Calculated properties

The point defect Au_i in HZO (Cmmm) was studied in DFT (r2SCAN) (remark: this charge state isn't settled), where its Bader charge of the Au atom in charge state -3 equals -0.98 e and its Bader charge of the Au atom in charge state -5 equals -1.59 e.